Compound & Space group & Functional & Bandgap calculated with spin–orbit coupling (SOC) [eV] \\
\hline
Ra2LuIrO6 & Fm-3m, cubic & DFT (r2SCAN) & 0.00 \\